crystal & case & functional & remark & per-cell infrared absorption intensity for light polarized normal to the surface [km/mol] \\
\hline
low-cristobalite SiO2(101) (single-silanol coverage: 4.9 nm⁻²) & band of the antisymmetric deformation of CH3 bonded to C (2 modes per cell) at the reacting site after the step O-SiMe3* + ZnEt2 → O-ZnEt* + SiMe3Et (earlier: SiMe3(NMe2) binds at O-H and loses NMe2 as HNMe2), 1.6 nm² per periodic cell & r2SCAN+rVV10 & not checked against measurements; the product may have lower forms & 2.1 \\